Crystal & Case & Functional & Remark & Result \\
\hline
α-cristobalite SiO2(101) with an initial single-silanol density of 4.9 nm⁻², following HCl adsorption at 2.5 nm⁻² & removal of one surface atom as H2O(g), 1.63 nm² slab cell & r²SCAN+rVV10 & not checked against measurements; an upper bound & energy of removal at the most favourable site found, using surface ligands where any are needed 0.86 eV \\
amorphous mixed oxide of indium, gallium and zinc in the atomic proportions 4:1:1 & Ga atom (bonded to 4 O; to 5 O without the defect; 3.01 Å from the defect) at interstitial H (charge -1; as H on metal; nearest metals In at 1.8 Å, In at 2.1 Å, Zn at 2.2 Å, Zn at 2.8 Å and Ga at 3.0 Å) & r2SCAN meta-GGA & not checked against measurements; a learned potential made the glass; the structure isn't a minimum in HSE06; usually not the lowest form at this charge; without the cell's charged background, about 0.2 eV higher per unit of positive charge; with the core hole its sign may differ & initial-state chemical shift of the Ga 1s binding energy from its mean in the defect-free film 0.33 eV; ΔEB(Ga 1s, initial state) with respect to the same site in the defect-free cell 0.08 eV \\